Computed values

| formula | space group | functional | refractive index at long wavelengths | electronic permittivity | refractive index at 589 nm | birefringence at long wavelengths | birefringence at 589 nm | onset of direct absorption at 1 per μm [eV] |
|---|---|---|---|---|---|---|---|---|
| Bi4 Mn1 Se7 | #12 | r2SCAN+rVV10 shifted to the HSE06 gap | 3.90 | 15.2 | 5.45 | 0.457 | 1.442 | 1.53 |